Compound; Space group; Case; Functional; Remark; Result
ZnInGaO4; R3m, No. 160; H dopant on an O site (H_O), ordered crystal model, O site in a 1 Ga/3 Zn coordination shell, defect charge q = +1, N_def = 1×10^20 cm^-3, phonon-electron scattering omitted; PBEsol (partly with r2SCAN force constants) + T-matrix and Boltzmann transport; "the same calculation in r2SCAN missed its lab check on dopants that give free carriers; the defect's scattering is probably a little low; the real, disordered material conducts heat much less well"; "mean phonon-defect scattering rate (0.5 THz) 0.012 ns⁻¹; mean phonon-defect scattering rate (1 THz) 0.21 ns⁻¹; mean phonon-defect scattering rate (1.5 THz) 1.5 ns⁻¹; mean phonon-defect scattering rate (2 THz) 19 ns⁻¹; mean phonon-defect scattering rate (3 THz) 71 ns⁻¹; mean phonon-defect scattering rate (4 THz) 49 ns⁻¹"
polar orthorhombic (Pca21) Hf0.5Zr0.5O2 with N on 9.38% of the anion sites and compensating vacancies on 4.69% of the O sites; -; stress-free, one quasi-random Hf16Zr16O55N6 cell; HSE06 hybrid DFT; "not checked against measurements; the polar phase is strongly distorted; a more distorted form of the stress-free polar phase is lower"; "Hill bulk modulus 219 GPa; Hill shear modulus 97 GPa"
amorphous TiO2 film surface with an areal OH density of 4.1/nm²; -; "reaction C5H13O2Si* + H2 → C5H14O2Si + H* at a full inhibitor layer of trimethoxy(propyl)silane (bound by Si(nPr)(OMe)3 + H* → SiC5H13O2* + CH4O; 2.0 per nm²), 1.46 nm² supercell, gas pressure 10 Pa"; transition-state theory on optB88-vdW//r2SCAN+rVV10; "r2SCAN+rVV10 missed its lab check on layers' densities and losses; one patch of a glass that a learned potential made"; log10 of the rate constant of the reaction from the adsorbed state in s⁻¹ (250 °C) -10.3
Al(CH3)3* fragmentation step giving Al(CH3)2* + CH3* on a CoAl(110) slab with an Al/Co mixed termination; -; -; RPBE//rev-vdW-DF2; "it probably has a faster way to split; DFT didn't follow the whole path"; "activation barrier from the adsorbed reactant 0.09 eV; energy of the transition state relative to the gas-phase reactant -0.09 eV"
gas-phase dissociative ionization e⁻ + n-C6H14 → CH3CH2CHCH2CH2CH3⁺ + H + 2 e⁻; -; parent molecule: hexane; r2SCAN-D4//ωB97X-D3(BJ); -; thermochemical threshold energy at 0 K 10.94 eV
asymmetric 33.6° grain boundary (-2 -13 5)/(-3 -3 2) (Σ33) in fcc Ag; -; -; PBEsol + Landauer transport; the same calculation in r2SCAN missed its lab check; "specific resistance 0.210 fΩ m²; mean electron reflection probability (incident from the (-2 -13 5) grain) 15.9 %; mean electron reflection probability (incident from the (-3 -3 2) grain) 15.0 %; Landauer conductance per area 0.7380 ×10¹⁵ S/m²"
first transition state in the aqueous cleavage of the Ge-H bond of Ge(GeH3)(OH)2-H (a cluster model of germanium) by HF; -; "3 further explicit waters, etchant at 1 mol/L, associative path; at this point: Ge-F forms and 2 H transfers"; B3LYP-D4/C-PCM; -; "Ge-H distance (bond to the leaving group) 1.533 Å; magnitude of the imaginary frequency 657 cm-1; Ge-F distance (forming bond) 2.274 Å; angle between the forming bond and the bond to the leaving group 80 degrees"
clean Ru(0001); -; "reaction RuCp2 → C10H9Ru* + H* (by C-H scission; RuCp2 = bis(cyclopentadienyl)ruthenium) at a full inhibitor layer of acetic acid (bound by AcOH → C2H3O2* + ½ H2; 7.6 per nm²), less one molecule per cell,, 1.57 nm² supercell, gas pressure 10 Pa"; transition-state theory on optB88-vdW//r2SCAN+rVV10; "not checked against measurements; with estimated vibrations"; "Arrhenius activation energy of the reaction from the adsorbed state (250 °C) 2.83 eV; log10 of the rate constant of the reaction from the adsorbed state in s⁻¹ (250 °C) -15.2; log10 of the reverse rate constant in s⁻¹ (250 °C) 11.8; log10 of the reaction probability per collision (250 °C) -26.8"
gas-phase dissociative ionization e⁻ + CoCl2(OMe2) → CoCl2 + Me2O⁺ + 2 e⁻; -; -; r2SCAN-D4//ωB97X-D3(BJ); not checked against measurements; thermochemical threshold energy at 0 K 10.29 eV
theta-TaN; P-6m2; r2SCAN structure; HSE06 hybrid DFT; its Fermi surface is small, so slight doping could change this greatly; "product ρλ of resistivity and mean free path (constant mean free path, along a) 245 ×10⁻¹⁶ Ω m²; product ρλ of resistivity and mean free path (constant mean free path, along c) 522 ×10⁻¹⁶ Ω m²; product ρλ of resistivity and mean free path (constant mean free path, from the conductivity's mean over directions) 298 ×10⁻¹⁶ Ω m²"
Si; -; Ge–N complex (Ge_Si–N_i), charge +1, atom: N with 3 Si at 1.70 to 1.78 Å, part of the defect; HSE06 ΔSCF on r2SCAN geometries; "such values missed their lab check; one k-point can split like atoms by about 0.3 eV"; core-level N 1s binding-energy shift (relative to N on Si's site at charge -1) 0.64 eV
the gas-phase dissociative ionization e⁻ + CHFBr2 → CHBr2⁺ + F + 2 e⁻; -; -; r2SCAN-D4//ωB97X-D3(BJ); -; thermochemical threshold energy at 0 K 12.59 eV
CoSi2; Fm-3m, No. 225; freestanding [100]-oriented nanowire, 0.6 nm in diameter,, 12-atom Co4Si8 repeat unit; r2SCAN meta-GGA; -; "share of the bulk's bonds lost in the ideal cut (bonds of up to 2.76 Å) 36 %; share of undercoordinated atoms in the ideal cut 92 %"
N vacancy near the interface of a SiO2 layer on top of Si3N4; -; interface 1, depth 3.1 Å into a-Si3N4, 3 silicon neighbors; HSE06 hybrid DFT; "one site in one model; this method missed its lab check"; isotropic Si-29 hyperfine coupling of the atom with the most spin (charge state +2) -740.6 MHz
SiC; P63mc, No. 186; Si vacancy in the core of the Si-core 90° partial of Shockley type on the basal plane, 4H polytype, Burgers vector 1/3⟨1-100⟩, line along ⟨11-20⟩, glide plane (0001), core structure: glide set, with the double-period reconstruction, one defect per 12.3 Å of line; HSE06 on r2SCAN geometries; "the same calculation in r2SCAN missed its lab check in Si; a neighbour fills the vacancy at the core or in the bulk"; "binding energy to the dislocation (positive if they attract, Fermi level 0.6 eV above the valence band) 3.18 eV; binding energy to the dislocation (positive if they attract, Fermi level 2.91 eV above the valence band) 3.49 eV"
gas-phase reaction RhI3 → RhI2 + I; -; -; a collision-limit estimate on r2SCAN-D4//PBE0-D3(BJ); "not checked against measurements; a ground state's spin is unsure"; "log10 of an upper bound on the high-pressure rate constant in s⁻¹ (200 °C) -3.0; log10 of an upper bound on the high-pressure rate constant in s⁻¹ (300 °C) 0.3; log10 of an upper bound on the high-pressure rate constant in s⁻¹ (400 °C) 2.7"
fluorinated (-111) facet of m-ZrO2 carrying 18.0 F per square nanometre; -; ligand transfer F* + HI → I* + HF, which hands I to a top Zr atom (originally bonded to 5 F and 3 O), A = 1.33 nm² per surface cell; transition-state theory on rev-vdW-DF2//r2SCAN+rVV10; "r2SCAN+rVV10 missed its lab check on barriers; a lower path may exist; the starting site has a lower form; the surface is metastable, as it has a lower form"; "log10 of the rate of crossing the barrier in s⁻¹ (from the gas at 1 Torr, per free site, 150 °C) -7.7; log10 of the rate of crossing the barrier in s⁻¹ (from the gas at 1 Torr, per free site, 250 °C) -5.7; log10 of the rate of crossing the barrier in s⁻¹ (from the gas at 1 Torr, per free site, 350 °C) -4.4; log10 of the rate constant of crossing the barrier in s⁻¹ (from the adsorbed state, 150 °C) -0.7; log10 of the rate constant of crossing the barrier in s⁻¹ (from the adsorbed state, 250 °C) 1.7; log10 of the rate constant of crossing the barrier in s⁻¹ (from the adsorbed state, 350 °C) 3.4"
clean Mo(110); -; "reaction Ru(tmm)(CO)3 → Ru(tmm)(CO)2* + CO* (Ru(tmm)(CO)3 = tricarbonyl(trimethylenemethane)ruthenium) at a full inhibitor layer of trimethoxy(propyl)silane (bound by Si(nPr)(OMe)3 → SiC5H13O2* + CH2O* + ½ H2; 2.0 per nm²), 1.54 nm² supercell, gas pressure 10 Pa"; transition-state theory on r2SCAN+rVV10; "not checked against measurements; from a constrained structure, not a true saddle; the inhibitors move aside, over an unknown barrier; the top may be a constrained point on the way into the layer; with estimated vibrations"; "log10 of the prefactor of the reaction from the adsorbed state in s⁻¹ (250 °C) 11.0; log10 of the rate constant of the reaction from the adsorbed state in s⁻¹ (250 °C) 3.1"
amorphous In-Zn mixed oxide with a molar In-to-Zn ratio of 1:2; -; "O atom (bonded to 1 In and 2 Zn; to 2 In and 2 Zn without the defect; 2.76 Å from the defect) at an O vacancy (charge +2; the missing O was bonded to 3 In and 2 Zn; nearest metals Zn at 2.2 Å, In at 2.4 Å, In at 2.4 Å, Zn at 2.4 Å and In at 2.6 Å)"; LAK on r2SCAN geometries; "such values missed their lab check; a learned potential made the glass"; quadrupole coupling C_Q of ¹⁷O -2.53 MHz
production of CN⁻ plus C2H by dissociative attachment of a free electron to vapor-phase HC3N; -; parent molecule: cyanoacetylene; ωB97M-V//ωB97X-D3(BJ); not checked against measurements; thermochemical threshold energy at 0 K 2.71 eV
gas-phase dissociative electron attachment e⁻ + Mo(NtBu)2Cl → Mo(NtBu)Cl⁻ + NtBu; -; -; r2SCAN-D4//ωB97X-D3(BJ); not checked against measurements; thermochemical threshold energy at 0 K 3.52 eV
V_O+2H complex in a-InGaZnO (In:Ga:Zn = 2:3:1); -; mean of the values at the individual sites; HSE06 (relaxed in HSE06); "a learned potential made the glass; not checked against measurements"; "reaction energy per H of filling the vacancy from H2 gas (negative if favourable) (charge 0 when empty and 0 when filled, Fermi level at the conduction band minimum) 0.26 eV; reaction energy per H of filling the vacancy from H2 gas (negative if favourable) (charge +2 when empty and 0 when filled, Fermi level at the conduction band minimum) 0.05 eV"
bulk SnO2 (P42/mnm) in which W substitutes for 6.25 mol% of the Sn (dopant density 1.7×10²¹ cm⁻³); -; periodic neutral impurities, r2SCAN lattice of the undoped host, spin-orbit coupling neglected; LAK on r2SCAN geometries; "not checked against measurements; dopant states pin the Fermi level, so the carrier count is an estimate"; "band velocity relative to the undoped band's (corrected for the array's band folding, conduction band, at the level that 0.5 electrons per dopant would reach) 0.96; spectral weight kept by the unfolded band (conduction band, at the level that 0.5 electrons per dopant would reach) 92 %; share of the band on W (conduction band, at the level that 0.5 electrons per dopant would reach) 2.5 %; share of the band on the replaced atom before doping (conduction band, at the level that 0.5 electrons per dopant would reach) 3.5 %"
a-MgSiO3; -; reaction Si-O + NH3 → Si-NH2 + H-O of one molecule with one Si-O bond, site-averaged over 3 representative bonds; PBE0-D3(BJ) on r2SCAN+rVV10 geometries; "barely checked against measurements; a learned potential made the glass; probably about 0.2 eV too low, to judge by coupled cluster on molecules; the search is unsure in glasses with a metal; at some sites the attacked bond doesn't fully break"; transition-state energy (relative to the free gas and the empty glass) 2.50 eV